| compound | symmetry | system | method | work function [eV] | experimental value |
|---|---|---|---|---|---|
| hafnium(III) nitride(10-10) slab | P63/mmc | 10.8 Å film | PBEsol | 3.86 | HfN (Fm-3m): work function = 3.7 eV |
| ZnPd3Mg2(1 1 0) slab | P4/mmm | 6.3 Å film | WC | 4.21 | - |
| Pt2YMg | - | (110) slab, about 7 Å thick, with In for the outermost Mg | BEEF-vdW | 4.10 | - |
| rutile VO2 | P42/mnm | (101) surface, 4.8 Å film | r2SCAN | 5.36 | VO2 (P21/c): work function = 4.81 eV |
| ZnSnSbBi | - | (11-20) film, about 9 Å thick (on the ordered crystal's own axes) | LDA | 4.43 | - |
| PtCuCaGe2(1 0 0) slab | I-4m2 | 6.3 Å film | PBEsol | 4.01 | - |
| WSnS3Se | Imm2 | (110) surface, 5.1 Å film | r2SCAN | 5.24 | - |
| Ti2SbTe2 | R-3m | ultrathin sheet, 3 layers | mBEEF | 4.99 | - |